Computed values

CCSD(T)//ωB97X-D3(BJ) gives the gas-phase dissociation GeO(OH)2 → Ge(OH)2 + O (remark: not checked against measurements) a bond dissociation energy at 0 K of 3.58 eV.
r2SCAN-D4//ωB97X-D3(BJ) gives the gas-phase dissociation GaCl(OEt) → GaCl + OEt (remark: not checked against measurements; a structure keeps a stray imaginary mode) a bond dissociation energy at 0 K of 1.50 eV.
ωB97M-V//ωB97X-D3(BJ) predicts that the removal of one chlorine atom from an isolated TaOCl molecule to leave TaO (remark: not checked against measurements; a ground state's spin is unsure; spin-contaminated; lacks the spin-orbit correction) has a bond dissociation energy at 0 K of 4.49 eV.
B2GP-PLYP-D3(BJ)//ωB97X-D3(BJ) gives cleavage of the Ru(C4H6)–C6H6 bond in gas-phase Ru(C6H6)(C4H6) (ligand: butadiene) (remark: not checked against measurements) a bond dissociation energy at 0 K of 3.45 eV.
B2GP-PLYP-D3(BJ)//ωB97X-D3(BJ) predicts that the removal of one oxygen atom from an isolated WO(NH2)2 molecule to leave W(NH2)2 (remark: not checked against measurements; a ground state's spin is unsure) has a bond dissociation energy at 0 K of 8.30 eV.
r2SCAN-D4//ωB97X-D3(BJ) gives the gas-phase dissociation MeCHO → HCO + CH3 (parent molecule: acetaldehyde) (remark: not checked against measurements) a bond dissociation energy at 0 K of 3.33 eV.
ωB97M-V//ωB97X-D3(BJ) gives the gas-phase dissociation AlF2(NH2) → AlF(NH2) + F (remark: not checked against measurements) a bond dissociation energy at 0 K of 6.82 eV.
PBE0-D3(BJ)//ωB97X-D3(BJ) gives the removal of one fluorine atom from an isolated GeHFCl2 molecule to leave GeHCl2 (remark: not checked against measurements) a bond dissociation energy at 0 K of 5.10 eV.